Compound  Space group  System  Method  Result
tetragonal AlCu2Ni (100)  I4/mmm, #139  slab thickness = 7.0 Å  r2SCAN  surface energy per unit area 2.0 J m-2
monoclinic MgPb4Se5  C2/m, #12  -  PBEsol  volume 27 Å³ per atom